DFT results

At the HSE06 on r2SCAN geometries level, an O atom (bonded to 1 In, 1 Ga and 2 Zn at 1.88 to 2.29 Å) in amorphous InGaZnO4 (cooled at 3 K/ps) (defect-free, quenched sample 3) (remark: such values missed their lab check; a learned potential made the glass) shows a quadrupole coupling C_Q of ¹⁷O of 3.81 MHz.

At the HSE06 on r2SCAN geometries level, an O atom (bonded to 4 In; 3.26 Å from the defect) at an O vacancy (charge 0; the missing O was bonded to 2 In and 1 Ga; nearest metals Ga at 1.6 Å, In at 2.0 Å, In at 2.2 Å, Ga at 3.0 Å and In at 3.5 Å) in amorphous indium gallium oxide with an atomic In:Ga ratio of 3:1 (remark: such values missed their lab check; a learned potential made the glass) shows a quadrupole coupling C_Q of ¹⁷O of 2.21 MHz.

According to r²SCAN, an O atom (of a hydroxyl; neighbours Zn at 2.16 Å (which has 4 O), In at 2.25 Å (5 O), Zn at 2.26 Å (5 O); H at 0.974 Å; 0.97 Å from the defect) at interstitial H (charge +1; as a hydroxyl; nearest metals Zn at 2.2 Å, Zn at 2.3 Å, In at 2.7 Å, In at 2.8 Å and Zn at 2.9 Å) in amorphous indium zinc oxide with an atomic In:Zn ratio of 1:3 (remark: such values missed their lab check; a learned potential made the glass) has a quadrupole coupling C_Q of ¹⁷O of -5.52 MHz and a field-gradient asymmetry η of 0.26.

At the HSE06 on r2SCAN geometries level, an O atom (bonded to 3 In and 1 Zn; 3.55 Å from the defect) at interstitial H (charge -1; as a hydroxyl; nearest metals Zn at 2.3 Å, In at 2.5 Å, In at 2.8 Å, Zn at 2.8 Å and Ga at 3.1 Å) in a-In–Ga–Zn–O with cation ratio In:Ga:Zn = 1:1:2 (remark: such values missed their lab check; a learned potential made the glass; it may ionize in a larger cell; metals trap two of the electrons, and in HSE06 such forms are almost never as stable as charge +1; includes a lasting rearrangement of the glass) shows a quadrupole coupling C_Q of ¹⁷O of 3.02 MHz.